Calculated properties

Compound	Symmetry	Case	Functional	Remark	Result
La4Sn3PbO4	I4mm	-	r2SCAN	doubtful	DOS within ~0.4 eV of E$_{F}$ 0.241 states/eV per atom
Mg3La3Au2In	P-62m	(10-10) surface, 13.1 Å film	r2SCAN+SOC	-	WF 2.8 eV
AgCd$_{2}$GaO$_{4}$	I$\bar{4}$2m	(100) slab, 5.1 Å film	PBEsol	-	E$_{vac}$ − E$_{CBM}$ 5.5 eV
Sr$_{5}$S$_{4}$Se	C2/m	-	MACE-MPA-0 (machine-learned potential)	-	enthalpy of formation -2.1 eV/atom
Sn$_{3}$Se$_{4}$	R$\bar{3}$m	-	HSE12s	-	DOS within ~0.2 eV of E$_{F}$ 0.347 states/eV per atom
TaTiCo$_{3}$Ru$_{3}$	Pm	-	SevenNet-0 (machine-learned potential)	-	G$_{Hill}$ 44.97 GPa; E$_{VRH}$ 126.2 GPa; max. Γ phonon freq. (computed cell) 232.8 1/cm; alloy formation enthalpy from the Pmm2 parent compounds TaTiCo$_{6}$ and TaTiRu$_{6}$ -11.99 meV/atom; ν$_{VRH}$ 0.403; longitudinal sound velocity v$_{l}$ (polycrystalline) 5.001 km/s
Fe5Co3PdNi	P4mm	(110) surface, 3.8 Å film	SevenNet-l3i5 (machine-learned potential)	-	surface energy σ 1.8 J m⁻²
Ag$_{2}$TcI$_{6}$	R$\bar{3}$	neutral Li$_\text{i}$ defect, 36-atom cell, from the pure elements	rVV10	-	E$_{form}$ -1.8 eV